Computed values

At the r2SCAN+rVV10 level, polar o-HfO₂ with 6.25% of the cations replaced by In and 1.56% of the O sites left vacant as compensation ((111)-oriented film at +2% epitaxial strain, biaxial, one Hf₃₀In₂O₆₃ special quasirandom structure, uniform switching through the Pbcm phase, oxygen ions passing through the cation planes) (remark: not checked against measurements) shows an energy barrier to polarisation reversal, ΔE_b of 199.4 meV per formula unit, an energy difference between the reversed and initial states at fixed dopant positions of 13.2 meV per formula unit, a spontaneous polarisation along c, taken as half the switched charge of 71.3 μC/cm² and a P_s (⊥ film plane) of 40.6 μC/cm².

At the LDA level, polar o-HfO₂ with 12.5% of the cations replaced by Y and 3.12% of the O sites left vacant as compensation ((111)-oriented film at 0% epitaxial strain, biaxial, one Hf₂₈Y₄O₆₂ special quasirandom structure, uniform switching in which polar layers become spacers and vice versa) (remark: not checked against measurements) shows an energy barrier to polarisation reversal, ΔE_b of 47.0 meV per formula unit, an energy difference between the reversed and initial states at fixed dopant positions of 44.1 meV per formula unit and a spontaneous polarisation along c, taken as half the switched charge of 43.3 μC/cm².

At the r2SCAN+rVV10 level, Ca/Zr co-substituted wurtzite GaN with cation-site fractions of 8.33% Ca and 8.33% Zr ((0001) film biaxially strained by +2%, one Ga₄₀Ca₄Zr₄N₄₈ SQS, P reversal in 48 f.u., lowest path found, path unconstrained) (remark: not checked against measurements) shows an energy barrier to polarisation reversal, ΔE_b of 81.9 meV per formula unit.